## Ca4RhPd3 (P4/mmm), neutral Pd vacancy (site 1 of 3), 32-atom cell
HSEsol results
near-Fermi-level density of states (DOS, window half-width ≈ 0.4 eV): 0.291 states/eV per atom

## tetragonal GaCu2AuTe4 (I-42m, No. 121), Ga-site Si, 1/4 substitution
r²SCAN+SOC results
near-Fermi-level density of states (DOS, window half-width ≈ 0.4 eV): 0.495 states/eV per atom

## hexagonal ZnAuRh2Ba4 (P-6m2, No. 187), neutral Zn antisite on the Au site, 32 atoms/cell
r2SCAN results
near-Fermi-level density of states (DOS, window half-width ≈ 0.4 eV): 0.714 states/eV per atom

## HfPdSi (P21/m), neutral Hf vacancy (next to 5 Hf, 5 Pd and 5 Si), 36-atom cell
PBEsol results
near-Fermi-level density of states (DOS, window half-width ≈ 0.4 eV): 0.339 states/eV per atom